Computed values

| crystal | space group | method | remark | result |
|---|---|---|---|---|
| TiWRu3Al3 | Pmm2 | OFR2 | - | density of states within about 0.2 eV of the Fermi level 0.734 states/eV per atom |
| LuHBrI | P3m1 | LDA | doubtful: it includes the strain energy of another functional's geometry | energy of formation -1.6 eV/atom |